Simulation summary

pristine Ru(0001), reaction Hf(NEtMe)4 → Hf(NEtMe)3* + NEtMe* (Hf(NEtMe)4 = tetrakis(ethylmethylamido)hafnium) at a full inhibitor layer of bis(dimethylamino)dimethylsilane (bound by SiMe2(NMe2)2 → SiC6H17N2* + ½ H2; 1.9 per nm²), 1.57 nm² supercell by optB88-vdW//r2SCAN+rVV10 (remark: not checked against measurements; a product has no bond to the surface, and might desorb; other bonds change too; the inhibitors move aside, over an unknown barrier) -> ΔE, separated reactants → adsorbed products 0.97 eV
amorphous SiO2 surface bearing 4.1 OH groups per nm², reaction [C2H2N3]* + Mo(CO)6 → [C2H2N3]Mo(CO)5* + CO at a full inhibitor layer of 1,2,4-triazole (bound by triazole + OH* → C2H2N3* + H2O; 3.4 per nm²), 1.45 nm² supercell by optB88-vdW//r2SCAN+rVV10 (remark: not checked against measurements; one patch of a glass that a learned potential made; the slab has a lower form) -> ΔE, separated reactants → adsorbed products -0.17 eV, energy of the separated products relative to the separated reactants 0.08 eV
elementary step *CH3CH2OH + *N(CH3)2 → *HN(CH3)2 + *CH3CH2O on the Mo(110) surface by RPBE//rev-vdW-DF2 (remark: not checked against measurements) -> ΔE_rxn (species adsorbed separately) -0.93 eV
reaction Al(C2H5)(Cp)* → Al(Cp)* + C2H5* on Al-terminated Al3Ta(110) by r2SCAN+rVV10//rev-vdW-DF2 (remark: this method puts whole depositions too far uphill) -> ΔE_rxn (species adsorbed separately) 0.26 eV
surface reaction cyclo[CH2CH2CH2CH2CH2CH2CH2CH2](ads) → cyclo[CH2CH2CH2CH2CH2CH2CH2CH](ads) + H(ads) on Rh(211) by RPBE//rev-vdW-DF2 (remark: not checked against measurements) -> ΔE_rxn (species adsorbed separately) 0.00 eV
reaction Ru(chd)* → Ru* + chd* on Al-terminated RuAl(100), chd: 1,3-cyclohexadiene by rev-vdW-DF2 (remark: this method puts whole depositions too far uphill) -> ΔE_rxn (species adsorbed separately) 0.91 eV
reaction Ir(MeCp)(chd)* + O* → Ir(MeCp)* + cyclo[CH(O)CHCH2CH2CHCH]* on Ir(211), chd: 1,3-cyclohexadiene by RPBE//rev-vdW-DF2 (remark: this method puts whole depositions too far uphill) -> ΔE_rxn (species adsorbed separately) -0.34 eV
pristine Cu(111), reaction AlMe2(OiPr) → AlMe(OiPr)* + Me* (AlMe2(OiPr) = isopropoxodimethylaluminium) at a full inhibitor layer of acetic acid (bound by AcOH → C2H3O2* + ½ H2; 6.7 per nm²), 1.48 nm² supercell by rev-vdW-DF2//r2SCAN+rVV10 (remark: not checked against measurements; the inhibitors move aside, over an unknown barrier) -> ΔE, separated reactants → adsorbed products -1.07 eV
decomposition of chemisorbed or physisorbed CH3CHC to surface-bound CH2CHC and H on N/Ti-terminated TiN(100) by RPBE//rev-vdW-DF2 (remark: not checked against measurements) -> ΔE_rxn (species adsorbed separately) 1.09 eV
the reaction SiBr3Cl* → SiBr2Cl* + Br* on Si-terminated NbSi2(10-12) by rev-vdW-DF2 (remark: not checked against measurements) -> ΔE_rxn (species adsorbed separately) -1.50 eV